DFT results

We ran r2SCAN+rVV10 on an unsupported 3-cation-layer Hf$_{0.5}$Zr$_{0.5}$O$_2$ (-111) slab cleaved from the monoclinic P21/c phase (alternating Hf and Zr planes, 4 O per surface per 44 Å² cell replaced by 2 F each) (remark: not checked against measurements) and found that its interlayer separation Δz between cation planes 1 and 2 (plane 1 on the higher-vacuum-level side) is 3.306 Å and its interlayer separation Δz between cation planes 2 and 3 (plane 1 on the higher-vacuum-level side) is 3.309 Å.
We ran r2SCAN+rVV10 on an isolated slab of 6 cation layers cleaved from bulk brookite TiO$_2$ parallel to (010) (2 adsorbed H$_2$O per face per 47 Å² surface unit cell, indices based on a 9.2 × 5.4 × 5.1 Å unit cell) (remark: not checked against measurements) and found that its out-of-plane distance between metal-ion layers 1 and 2, numbered from each free surface and averaged over the two is 2.710 Å, its out-of-plane distance between metal-ion layers 2 and 3, numbered from each free surface and averaged over the two is 2.724 Å and its out-of-plane distance between metal-ion layers 3 and 4, numbered from each free surface and averaged over the two is 2.720 Å.
When a freestanding (100)-oriented ZrO$_2$ thin film 3 cation layers thick, cut from the ferroelectric orthorhombic Pca2_1 phase (polar axis along c, clean surfaces) is calculated with r2SCAN+rVV10 (remark: not checked against measurements; it may have no barrier to the lower form; only metastable), the interlayer separation Δz between cation planes 1 and 2 (plane 1 on the higher-vacuum-level side) is 2.602 Å and the interlayer separation Δz between cation planes 2 and 3 (plane 1 on the higher-vacuum-level side) is 2.693 Å.
When a free-standing (10-10) film of 10 cation layers cut from α (corundum, R-3c) Ga2O3 (indexed on a 5.0 × 5.0 × 13.4 Å cell, with 7 H2O taken up on each face per 67 Å² cell) is calculated with r2SCAN+rVV10 (remark: not checked against measurements; some molecules are loosely bound and turn easily; sensitive to the arrangement of H), the interlayer separation Δz between cation planes 1 and 2 (plane 1 on the higher-vacuum-level side) is 1.478 Å, the interlayer separation Δz between cation planes 2 and 3 (plane 1 on the higher-vacuum-level side) is 1.425 Å, the interlayer separation Δz between cation planes 3 and 4 (plane 1 on the higher-vacuum-level side) is 1.448 Å, the interlayer separation Δz between cation planes 4 and 5 (plane 1 on the higher-vacuum-level side) is 1.432 Å, the interlayer separation Δz between cation planes 5 and 6 (plane 1 on the higher-vacuum-level side) is 1.445 Å and the interlayer separation Δz between cation planes 6 and 7 (plane 1 on the higher-vacuum-level side) is 1.431 Å.
We ran r2SCAN+rVV10 on a free-standing (100) film of 8 cation layers cut from polar orthorhombic (Pmn21) HfO2 (indexed on a 3.4 × 5.1 × 3.8 Å cell, with 2 H2O taken up on each face per 39 Å² cell) (remark: not checked against measurements) and found that its out-of-plane distance between metal-ion layers 1 and 2, numbered from each free surface and averaged over the two is 1.621 Å, its out-of-plane distance between metal-ion layers 2 and 3, numbered from each free surface and averaged over the two is 1.738 Å, its out-of-plane distance between metal-ion layers 3 and 4, numbered from each free surface and averaged over the two is 1.681 Å and its out-of-plane distance between metal-ion layers 4 and 5, numbered from each free surface and averaged over the two is 1.724 Å.